* Ta at the symmetric [1-210] tilt grain boundary with (20-21) boundary plane in hcp Ru, solute concentration at the boundary of 1 atom/0.72 nm²: r2SCAN meta-GGA (remark: not checked against measurements; the host has moments that may be an artifact) free-surface segregation energy, ΔE_seg^FS, relative to substitutional solute in bulk Ru, for the lowest-energy site on either fracture surface (negative = segregation favored) -0.45 eV